With r2SCAN+D3(BJ), we obtain for a neutral Se-on-Te antisite (SeTe) (site 1 of 2) in ordered ZnS0.375Se0.375Te0.25 in P3m1 (48-atom cell, from the pure elements) an E_f of -0.89 eV.
Calculations on a neutral Au vacancy (site 1 of 7) in Au12CuIn3 in Amm2 (32-atom cell, from the pure elements) with DFT-r2SCAN yield an E_f of 0.44 eV.
Calculations on a neutral Ga-on-In antisite (GaIn) (site 2 of 3) in ordered In0.6Ga0.4N in R3m (30-atom cell, from the pure elements) with vdW-DF3-opt1 (remark: doubtful: it includes the strain energy of another functional's geometry) yield an E_f of -1.19 eV.
With PET-OMat-S (machine-learned potential), we obtain for a neutral Na vacancy (14-fold site) in Na5CuO2Te in P4/mmm (36-atom cell, from the pure elements) an E_f of 1.82 eV.
Calculations on the neutral Se vacancy (VSe) in Ag5Se in P-62m (36-atom cell, Ag-rich) with DFT-r2SCAN (remark: doubtful) yield an E_f of 0.78 eV.
With PET-OMat-S (machine-learned potential), we obtain for a neutral Fe vacancy in Mn7Fe in Fm-3m (32-atom cell, Mn-rich) an E_f of 2.41 eV.
With DFT-r2SCAN, we obtain for a neutral Ru-on-Ta antisite in Hf3TaRu2 in P4/mmm (24-atom cell, from the pure elements) (remark: doubtful: it includes the strain energy of another functional's geometry) an E_f of -0.97 eV.
With DFT-PBEsol, we obtain for a neutral Bi-on-La antisite (BiLa) (site 2 of 2) in La2BiFeO6 in R3 (30-atom cell, from the pure elements) an E_f of 5.34 eV.